Computed values

triclinic Zn3V2O8 (No. 2) by CHGNet 0.3.0 (machine-learned potential) => volume 13.2 Å³ per atom
InGa2AlSb2As2 (Cm), -2% uniaxial strain along [001] by DFT-PBEsol => volume 26.7 Å³ per atom